Crystal & Space group & Case & Functional & Remark & p contribution to the site's PAW-sphere spin magnetisation [electrons] \\
\hline
ZnO (zinc(II) oxide) & - & substitutional nitrogen on the oxygen site adjacent to substitutional nitrogen on the oxygen site, charge +1, spin 1/2, about C1 symmetry, nucleus: N with 1 N at 1.18 Å and 2 Zn at 2.10 to 2.16 Å, part of the defect and with the most spin & HSE & this charge is never the stable one & 0.293 \\
monoclinic hafnium dioxide & P2$_{1}$/c & substitutional copper on the hafnium site, charge -1, spin 1, about C1 symmetry, nucleus: O with 3 Hf at 2.13 to 2.22 Å and 1 Cu at 2.15 Å, 2.15 Å from the atom with the most spin & HSE & the ground state is unsure & 0.090 \\
monoclinic zirconium oxide & - & substitutional iron on the zirconium site, charge +1, spin 5/2, about C1 symmetry, nucleus: O with 1 Fe at 2.07 Å and 3 Zr at 2.11 to 2.24 Å, 2.07 Å from the atom with the most spin & HSE & - & 0.093 \\
orthorhombic Si$_{2}$N$_{2}$O (disilicon dinitride oxide) & Cmc2$_{1}$ & substitutional antimony on the silicon site, charge 0, spin 1/2, about C1 symmetry, nucleus: N with 2 Si at 1.71 to 1.72 Å and 1 Sb at 1.99 Å, 1.99 Å from the atom with the most spin & HSE & - & 0.038 \\